We ran r2SCANh on Li5Lu5Mg2O12 (F222) and found that its net spin moment is 0.00 μ_B/atom.
When NbVN$_{2}$ (P$\bar{6}$m2, no. 187) is calculated with DFT (r2SCAN), the net spin moment is 0.00 μ_B/atom.
We ran DFT (r2SCAN) on BaSrZr$_{2}$O$_{6}$ (P4/mmm, no. 123) and found that its net spin moment is 0.00 μ_B/atom.
We ran r2SCANh on Li$_{2}$ZnO$_{2}$ (Fdd2, no. 43) and found that its cell volume per atom is 9.7 Å^3/atom.